{"formula": "Al2GaPdLa", "case": "(100)-oriented film, ~9 Å slab cut parallel to {100} of the tetragonal parent structure, with Tl occupying the outermost Al sites", "xc": "DFT-LDA", "density of states within about 0.2 eV of the Fermi level [states/eV per atom]": 0.651}
{"formula": "Ir3NbY2", "sg": "No. 194", "case": "substitutional Ta on the Nb site, 1 in every 6 substituted", "xc": "DFT (PBEsol)", "density of states within about 0.4 eV of the Fermi level [states/eV per atom]": 0.676}
{"formula": "ScBN2", "sg": "No. 156", "case": "(11-20)-oriented surface, slab thickness = 9.1 Å", "xc": "r2SCAN meta-GGA", "ionization potential [eV]": 2.60}
{"formula": "PbClBr", "sg": "No. 62", "case": "(1 1 0)-oriented surface, slab thickness = 3.9 Å", "xc": "SOGGA", "ionization potential [eV]": 6.83}